Simulation summary

Task: estimate the r2SCAN on HSE06 geometries result for a substitutional tungsten impurity at the gallium site (W_Ga) in zinc-blende gallium phosphide (F-43m, #216) (charge +1, spin 1, about Td symmetry, nucleus: Ga with 4 P at 2.36 to 2.37 Å, 7.71 Å from the atom with the most spin, mean of 12 alike) (remark: the isotropic part lacks core polarization; in a test radical the isotropic part was over 25% off the all-electron value).
Answer: isotropic ⁶⁹Ga hyperfine coupling a 2.56 MHz and axial ⁶⁹Ga hyperfine coupling b (A∥ = a + 2b) 0.25 MHz

Task: estimate the PBEsol on HSE06 geometries result for the manganese–phosphorus complex (Mn_Ga–P_N) in wurtzite gallium nitride (P63mc, #186) (charge +1, spin 3/2, about Cs symmetry, nucleus: Ga with 4 N at 1.93 to 1.95 Å, 3.29 Å from the atom with the most spin, mean of 2 alike) (remark: the isotropic part lacks core polarization).
Answer: isotropic ⁶⁹Ga hyperfine coupling a 26.3 MHz and axial ⁶⁹Ga hyperfine coupling b (A∥ = a + 2b) 1.79 MHz

Task: estimate the r2SCAN on HSE06 geometries result for the gallium–gallium complex (Ga_Mg–Ga_Mg) in B1 magnesium oxide (charge -1, spin 1/2, about C2h symmetry, nucleus: Ga with 5 O at 2.13 to 2.44 Å, part of the defect and with the most spin, mean of 2 alike) (remark: this charge is never the stable one; the isotropic part lacks core polarization; in a test radical the isotropic part was over 25% off the all-electron value).
Answer: isotropic ⁶⁹Ga hyperfine coupling a 5173 MHz and axial ⁶⁹Ga hyperfine coupling b (A∥ = a + 2b) 11.4 MHz

Task: estimate the r2SCAN on HSE06 geometries result for the iron–indium complex (Fe_Ga–In_Ga) in beta-gallium oxide (C2/m, #12) (charge +1, spin 2, on the Ga site with 6 O at a mean 2.00 Å and the Ga site with 6 O at a mean 2.00 Å, about C1 symmetry, nucleus: Ga with 6 O at 1.91 to 2.13 Å, 3.03 Å from the atom with the most spin) (remark: the ground state is unsure; the isotropic part lacks core polarization; in a test radical the isotropic part was over 25% off the all-electron value).
Answer: isotropic ⁶⁹Ga hyperfine coupling a 10.2 MHz and axial ⁶⁹Ga hyperfine coupling b (A∥ = a + 2b) 1.01 MHz

Q: What does DD-PBE0 on HSE06 geometries give for the arsenic–gallium complex (As_Ga–Ga_As) in zinc-blende gallium arsenide (F-43m, #216) (charge -1, spin 1/2, about C3v symmetry, nucleus: Ga with 4 As at 2.44 to 2.46 Å, 2.46 Å from the atom with the most spin, mean of 6 alike) (remark: this charge is never the stable one; rough, as it's sensitive to the k-mesh; the isotropic part lacks core polarization)?
A: The isotropic ⁶⁹Ga hyperfine coupling a is 43.1 MHz and the axial ⁶⁹Ga hyperfine coupling b (A∥ = a + 2b) is 2.56 MHz.

Task: estimate the DD-PBE0 on HSE06 geometries result for a Tc-for-Ga substitution in InGaZnO4 (P2/m) (Ga and Zn ordered in rows, charge 0, spin 2, about Cs symmetry, nucleus: Ga with 5 O at 1.91 to 2.02 Å, 3.15 Å from the atom with the most spin) (remark: the isotropic part lacks core polarization).
Answer: isotropic ⁶⁹Ga hyperfine coupling a 23.8 MHz and axial ⁶⁹Ga hyperfine coupling b (A∥ = a + 2b) 0.93 MHz